First-principles data

WOsSi (110) surface in No. 216; r²SCAN; surface energy γ 3.0 J/m2
BaU4Pt5 in No. 63; r²SCAN (remark: the magnetic order is undecided); magnetic moment 0.0 μ_B/atom
MoIr5Pt2 in No. 166; r²SCAN; calculated VBM–CBM gap 0.0 eV
CsNaO in No. 166; r2SCAN+rVV10; volume 22 A^3/atom
NiPd3Pt2 in No. 123; r²SCAN; E_form -0.1 eV per atom
KYZn4P4 in P-3m1; r2SCAN+rVV10; shear modulus G 43 GPa; Young's modulus (Y) 107 GPa
Ni3IrSe8 (11-23) surface in No. 148; r²SCAN; surface energy γ 0.5 J/m2
Mg26BeO27 in No. 225; r2SCAN+rVV10; E_form -3.0 eV per atom
Sn3MoTe3O2F16 in No. 5; r2SCAN+rVV10; E_form -2.3 eV per atom
ZnGa2GeAs4 (102) surface in No. 121; r2SCAN+rVV10; surface energy γ 0.9 J/m2
BiMg2AlMo6O24 in R3; HSE06; calculated smallest direct band-gap energy Eg,dir 3.16 eV
CuZn7Ta16O48 in No. 12; r2SCANh; calculated VBM–CBM gap 2.6 eV
Tl3ReO5 in P21; r²SCAN; E_form -1.3 eV per atom
Ac2RuRhGe2 in No. 115; PBEsol; compression modulus 65 GPa
Ir9HgSn8Bi2 in P-3m1, (0001) surface, another cut; r²SCAN; surface energy γ 0.2 J/m2
lithium metathioborate in No. 122; DD-RSH-CAM; calculated excess of the smallest direct bandgap over the fundamental bandgap at the DD-RSH-CAM level 0.00 eV
ordered W0.5Mo0.5O3 (11-23) surface in No. 160; r²SCAN (remark: may be polar); surface energy γ 1.0 J/m2
lanthanum disilicide (210) surface in No. 212; r²SCAN; WF 3.5 eV
ordered Hg0.3125Cd0.6875P2 in No. 1; HSE06; calculated smallest direct band-gap energy Eg,dir 1.11 eV; calculated fundamental gap including spin–orbit effects 1.11 eV
In2Hf3N4 in P-3m1; r²SCAN; E_form -1.4 eV per atom
RbKU2O6 in No. 225; r²SCAN; volume 16 A^3/atom
Y2MgPo4 in No. 62; r2SCAN+rVV10; shear modulus G 16 GPa; Young's modulus (Y) 42 GPa
TiPd8 in I4/mmm, (100) surface, slab: large; r²SCAN; Ead of O using r²SCAN -0.36 eV
KHgF3 in No. 62; r²SCAN; shear modulus G 12 GPa; Young's modulus (Y) 34 GPa
half-Heusler NbCoGe; Slack's formula on r2SCAN's elastic constants; phonon thermal conductivity at T = 300 K (Slack model) 43.8 W/(m K)
Ni2Al4Se in No. 166; r²SCAN; E_form -0.6 eV per atom
Cd2C2O3SI4 in P1; r²SCAN; compression modulus 6 GPa
OsGa2 in Fddd, (111) surface; r²SCAN; surface energy γ 1.7 J/m2
InGaAl2O6 in C2/c; HSE06; calculated smallest direct band-gap energy Eg,dir 3.54 eV; calculated fundamental gap including spin–orbit effects 3.54 eV
Ra2Zr6N9 in P-31m; r²SCAN; compression modulus 149 GPa
Al4CO4 in Cc; HSE06; calculated VBM–CBM gap 5.0 eV
HfTa2B2C2 in No. 187; r²SCAN; shear modulus G 230 GPa; Young's modulus (Y) 550 GPa